Computed values

Q: What does HSE06@PBE give for PbMgI4 [No. 166]?
A: The calculated band gap is 2.2 eV.

Task: estimate the PET-MAD-S 1.6+D3(BJ) (machine-learned potential) result for ordered KBr0.5I0.5 [No. 123].
Answer: bulk modulus 15 GPa

Task: estimate the LDA result for Al3NP2 [No. 156] (remark: doubtful: the gap is so narrow that the bands may be crossed or inverted).
Answer: calculated band gap 0.1 eV

As measured, ZrSiO4 (phase not stated) has a static permittivity of 12 (293 K).
Task: estimate the PBE result for ZrSiO4 [Cmmm].
Answer: static k value 33

Q: What does PBEsol give for AlBiFe2O6 [No. 146]?
A: The harmonic average of the effective mass of holes over crystal directions is 1.529 m₀ and the max. atomic spin moment m_s is 3.642 μB.

Experimentally, PbTe (Fm-3m) has a band gap of 0.31 eV (cubic, 298 K).
Task: estimate the GW (G₀W₀@PBE) result for rock-salt PbTe.
Answer: calculated band gap 1.2 eV

Task: estimate the PET-OMat-S (machine-learned potential) result for ZrCS [C2/m] (+1% biaxial strain in the (001) plane).
Answer: volume per atom 15 Å^3/atom

Q: What does PBE+D3(BJ) give for WMoS2Se2 [Cm]?
A: The harmonic average of the effective mass of holes over crystal directions is 0.767 m₀.

Task: estimate the r2SCAN result for HfWN2 [No. 174] (biaxial ε_∥ = +2.4%, (0001) plane).
Answer: calculated band gap 0.0 eV

Task: estimate the r2SCAN result for CdZnGe2O6 [R3].
Answer: volume per atom 11 Å^3/atom

Task: estimate the PET-OMAD-S (machine-learned potential) result for PbSi2N4 [No. 11].
Answer: heat of formation -0.4 eV/atom

Q: What does rSCAN give for WTiSeTe3 [No. 156] (remark: doubtful: it includes the strain energy of another functional's geometry)?
A: The heat of formation is -0.5 eV/atom.